First-principles data

r2SCAN predicts that the neutral yttrium vacancy (V(Y)) in Cu4GaY [Cmmm, orthorhombic] (36-atom cell, from the pure elements) has a formation energy of 3.6 eV.
HSE06 gives GePt5Sc [P4/mmm, tetragonal] a computed band gap of 0.0 eV.
r2SCAN gives MgSn3PbSe5 [Cm] a volume of 27 Å³/atom.
PBEsol predicts that the (110) surface of Zr2NbCN2 [I4/mmm] (9.0 Å film) has a surface energy of 1.7 J/m2.
PBEsol gives F3InLi [P-1, triclinic] (remark: without LO-TO splitting) a highest zone-center phonon frequency of 572 cm-1.
HSE06 gives ZrIrGa2 [Cmcm] a density of states within about 0.2 eV of the Fermi level of 0.303 states/eV per atom.
As measured, CoSO4 (Pnma) has an ordered moment of 3.2 μB (β, powder, for Co, non-collinear antiferromagnetic state, low temperature, neutron diffraction). r2SCAN predicts that beta-cobalt sulfate (remark: not the ground state) has a largest spin moment on one atom of 2.647 μB.
r2SCAN gives Si2Ta2V [P4/mbm, tetragonal] a computed band gap of 0.0 eV.
SevenNet-l3i5 (machine-learned potential) predicts that substitutional tantalum on the niobium site (Ta(Nb)) in Co4NbNi [F-43m, cubic] (1 in 4) has a substitution energy of -0.3 eV.
HSE06 predicts that the (10-10) surface of Ca3Pd2In3Ge [P-62m] (19.7 Å film) has a computed band gap of 0.0 eV.
r2SCAN gives GeKNO [Pca21, orthorhombic] a volume of 15 Å³/atom.
LDA predicts that Re substituting for Si in Ba3SiO5 [I4/mcm] (1 in 4) (remark: doubtful: it includes the strain energy of another functional's geometry) has a substitution energy of 7.0 eV.